First-principles data

Formula; System; Method; Remark; Result
CH2CO adsorbed on Ni-terminated δ-Ni2Si(100) (axes b < a < c); -; detailed balance with unit sticking on rev-vdW-DF2; this method missed its lab check on binding energies; "log10 k_des (s⁻¹) at 200 °C 3.0; log10 k_des (s⁻¹) at 300 °C 5.5; log10 k_des (s⁻¹) at 400 °C 7.2"
bare monoclinic HfO2(-111); F atom (bonded to 2 Hf of the surface) of reacted XeF2 (split into Xe (on Hf) and 2 × F (on Hf)), coverage 0.76 per nm²; PBEsol ΔSCF on r²SCAN+rVV10 geometries; "its lab check passed, but had no case like this; other products may be lower"; fluorine 1s ionisation energy referred to the adsorbate-free surface's vacuum level after calibration against a single measured line 690.24 eV
amorphous Ga-Zn-O with Ga:Zn = 5:1; O atom (bonded to 3 Ga at 1.84 to 1.95 Å), defect-free, quenched sample 1; LAK on r²SCAN geometries; "such values missed their lab check; a learned potential made the glass"; C_Q(¹⁷O) 4.82 MHz
6.25 cat.% La-doped tetragonal (P42/nmc) HfO2 with charge-compensating vacancies on 1.56% of the oxygen sites and the dopants filling consecutive cation planes perpendicular to the c axis of the polar phase; stress-free, Hf30La2O63 cell; GGA-PBEsol; "the same calculation in r2SCAN+rVV10 missed its lab check; the tetragonal cell is distorted, and is tetragonal only on average"; energy relative to the polar orthorhombic Pca2_1 phase 5.1 meV per formula unit
bare Ru(0001) slab; "reaction [C4H9S]* + HfI4 → I* + [C4H9S]HfI3 at a full inhibitor layer of butanethiol (bound by BuSH → C4H9S* + ½ H2; 5.7 per nm²), 1.57 nm² cell, gas at 10 Pa"; transition-state theory on rev-vdW-DF2//r²SCAN+rVV10; "not checked against measurements; a higher saddle may lie on the way; an inhibitor lifts off the surface, over an unknown barrier; from a constrained structure, not a true saddle; includes a rearrangement of the surface; the top may be a constrained point on the way into the layer; with estimated vibrations"; "Arrhenius activation energy of the surface reaction starting from the adsorbed state at 250 °C 2.68 eV; log10(k/s⁻¹) from the adsorbed state at 250 °C -13.4; log kb (base 10, backward reaction, s⁻¹) at 250 °C -12.7; log10 γ (γ = reaction probability per collision) at 250 °C -28.4"
vitreous Si3N4; reaction Si-N + H2 → Si-H + H-N of one molecule with one Si-N bond, at one 1.74 Å bond picked as typical, with the attacked Si bonded to 4 N, and the leaving N to 3 Si at angles of 109° and 130° to the bond; PBE0-D3(BJ) on r²SCAN+rVV10 geometries; "not checked against measurements; a learned potential made the glass"; relative energy ΔE of the reactant complex (free gas + empty glass = 0) 0.53 eV
*CHCHCHCHCO + *O → *CCHCHCHCO + *OH on Rh(111); -; rev-vdW-DF2; not checked against measurements; energy change of the surface reaction, each species adsorbed on its own 0.30 eV
oxygen vacancy complexed with NH in the vicinity of the SiO2/InGaZnO4 interface (both amorphous, model 2); 0.5 Å into the amorphous InGaZnO4 from interface 1; r²SCAN; "one site in one model; includes a wider rearrangement of the stack; a lower structure may be missing; the passivant doesn't stay bonded at the defect; not checked against measurements"; dissociation energy into the defect plus a free NH radical (positive if bound), charge +2 conserved 1.90 eV
a-SiO2 (4.1 OH/nm²); etch step (*O)3SiF + MeOH(g) → (*O)2SiF(OCH3) + *OH (MeOH breaking the Si-O back bond), at the Si that starts bonded to F at 1.58, O at 1.60, O at 1.61 and O at 1.63 Å, whose 1.63 Å bond breaks, 1.45 nm² cell; rev-vdW-DF2//r²SCAN+rVV10; "not checked against measurements; one patch of a glass that a learned potential made; one site of one small amorphous model; the reference surface relaxed to a lower form; the surface is metastable, as it has a lower form"; "binding energy of the reactant to the surface (negative if bound) -0.65 eV; E(product) − E(separated reactants) -1.13 eV"
a 6-atom Co cluster on monolayer WS2; lowest heaped or upright form; r²SCAN+rVV10; -; "shortest Co-Co bond length in the cluster 2.34 Å; nearest-neighbour distance to surface S 2.10 Å; overall charge state of the cluster from Bader charge analysis 1.08 e; Σm_Hirshfeld over the cluster atoms (spin only) 11.7 Bohr magnetons; metal–support adhesion energy of the whole cluster, with the free cluster held in its adsorbed shape (positive if bound) 4.07 eV"
decomposition of chemisorbed or physisorbed SiH3I to surface-bound SiH2I and H on Si/Ti-terminated Ti5Si3(0001); -; harmonic transition-state theory on rev-vdW-DF2; "this method missed its lab check on barriers; the program warned about an electronic state; an adsorbate has partly split; the barrier may be too low, as DFT didn't follow the whole path; it probably has a faster way to split"; "200 °C forward rate constant, log10(k/s⁻¹) 9.9; 300 °C forward rate constant, log10(k/s⁻¹) 10.5; 400 °C forward rate constant, log10(k/s⁻¹) 11.0"
dissociative electron ionisation of an isolated FeOF2 molecule into FeOF⁺, atomic fluorine and 2 outgoing electrons; -; CCSD(T)//ωB97X-D3(BJ); "not checked against measurements; some of this molecule's thresholds have a large triples correction; a ground state's spin is unsure; spin-contaminated"; thermodynamic threshold energy at 0 K 14.32 eV
tetragonal (P42/nmc) HfO2 with Ce on 6.25% of the cation sites; clamped to the polar phase's (001) plane at -3% biaxial strain, in its own lowest orientation, one quasi-random Hf30Ce2O64 cell; HSE06 on r²SCAN+rVV10 geometries; not checked against measurements; calculated band gap Eg (counting any defect levels) 4.29 eV
gas-phase reaction Ti(OMe)3(OtBu) → Ti(OH)(OMe)3 + Me2C=CH2; -; transition-state theory on ωB97M(2)//PBE0-D3(BJ); not checked against measurements; "log10 of the high-pressure-limit rate constant in s⁻¹ at 200 °C -11.1; log10 of the high-pressure-limit rate constant in s⁻¹ at 300 °C -6.8; log10 of the high-pressure-limit rate constant in s⁻¹ at 400 °C -3.7"
In2O3 (Ia-3) with Ta on 6.25% of the In sites (1.9×10²¹ cm⁻³); periodic array of neutral dopants, site beside 6 O, at the undoped r2SCAN lattice, site symmetry 2, no spin-orbit coupling; LAK on r²SCAN geometries; "not checked against measurements; another form is close in energy, and other methods may prefer it; its carriers just fill a band of the ordered array, and might be free in a random alloy"; "valence band edge shift due to doping (lowest split component) -0.217 eV; SW of the lowest VBM sublevel 51 %; energy shift upon doping of the second-lowest component of the split valence band maximum -0.096 eV; spectral weight of the second-lowest sublevel of the split valence band edge 27 %"
loss of one O atom from adsorbed CO2 to the Ir(111) surface, leaving CO* and O*, at an oxygen precoverage of 5.8 atoms per nm²; 1.03 nm² cell; rev-vdW-DF2; the barrier may be too high, as the path starts above the reactants' lowest state; "transition-state O–C bond length for the bond being broken 1.81 Å; TS imaginary mode frequency with a frozen slab (absolute value) 360 cm-1; net Bader charge of the adsorbate at the transition state -0.69 e; ΔZPE‡ (forward) -0.06 eV"